Computed values

HSE06 hybrid DFT predicts that Cs2CuAlCl6 (P-1) has a calculated band gap of 4.77 eV.

r2SCAN meta-GGA gives BaMn3Co8Sn3As2 (P4/mmm) a calculated band gap of 0.00 eV.

an optimally tuned hybrid with spin-orbit coupling gives CuPN2 (I-42d) a calculated band gap of 3.76 eV.

DD-RSH-CAM gives Li3Ca2PN4 (P21) a calculated band gap of 4.57 eV.

DD-r2SCANH with spin-orbit coupling predicts that La2Ti3O9 (I4/mcm) has a calculated band gap of 4.35 eV.

HSE06 hybrid DFT gives BaSrF4 (P4/mmm) a calculated band gap of 8.53 eV.

HSE06 hybrid DFT predicts that K2Pd3HfSe6 (R-3m) has a calculated band gap of 1.16 eV.

r2SCAN meta-GGA gives BaSO4 (I41/amd) a calculated band gap of 6.63 eV.

HSE06 hybrid DFT predicts that Hg2Mo3I7Br (P-1) has a calculated band gap of 2.32 eV.

HSE06 hybrid DFT predicts that BaMg3Ga2Ge2O10Cl2 (P-1) has a calculated band gap of 4.42 eV.

r2SCAN meta-GGA predicts that pyrochlore La2Ce2O7 has a calculated band gap of 2.52 eV.

HSE06 hybrid DFT predicts that LaMoN3 (C2/c) has a calculated band gap of 3.09 eV.

r2SCAN meta-GGA gives Ba6La2Al3IrO15 (Cmc21) a calculated band gap of 2.96 eV.

HSE06 hybrid DFT gives La2EuO2 (I4/mmm) a calculated band gap of 0.00 eV.

HSE06 hybrid DFT predicts that PtGe2Te2I4 (P-3m1) has a calculated band gap of 0.90 eV.

r2SCAN meta-GGA predicts that Ag2BeSiSe4 (I-4) has a calculated band gap of 1.89 eV.

HSE06 hybrid DFT gives Mg13Al2O16 (C2/m) a calculated band gap of 5.80 eV.

HSE06 hybrid DFT gives Li4Ho3ScTe8 (P-3m1) (remark: 4f levels left out) a calculated band gap of 1.41 eV.

r2SCAN meta-GGA gives Mg15NiSi16As32 (P2) a calculated band gap of 0.61 eV.

r2SCAN+rVV10 gives Ba2Sr6YbS9 (P-31m) a calculated band gap of 0.08 eV.

HSE06 hybrid DFT predicts that bixbyite In2O3 (Ia-3) has a calculated band gap of 2.65 eV. As measured, it has a band gap of 2.6 eV.

HSE06+D3 predicts that diaspore-type GaO(OH) has a calculated band gap of 5.67 eV. In experiments on GaO(OH) (α, orthorhombic, Pnma), the optical gap is 5.27 eV (direct allowed, sol-gel film on quartz annealed at 300 C, UV-VIS absorption).

r2SCAN+rVV10 gives Nb2Te3SeI4 (P1) a calculated band gap of 0.87 eV.

r2SCAN meta-GGA gives Zr2CN (Fd-3m) a calculated band gap of 0.00 eV.

HSE06 hybrid DFT gives KGeBr3 (Pnma) a calculated band gap of 1.68 eV.

HSE06 hybrid DFT gives Sc6Sn7Cl32 (P-3) a calculated band gap of 3.39 eV.

r2SCANh gives TlAgMg24Cd6O32 (Cm) a calculated band gap of 1.94 eV.

r2SCAN meta-GGA predicts that RbLa4As2Te3 (P63/mmc) has a calculated band gap of 0.00 eV.

HSE06 hybrid DFT gives Mg3ZnO4 (I-43m) a calculated band gap of 5.28 eV.

HSE06 hybrid DFT predicts that NaSrGeSe (P-42m) has a calculated band gap of 0.19 eV.

QSGW gives TiSi2O6 (C2/c) a calculated band gap of 7.68 eV.

HSE06 hybrid DFT predicts that GaAsO4 (P-421m) has a calculated band gap of 2.74 eV.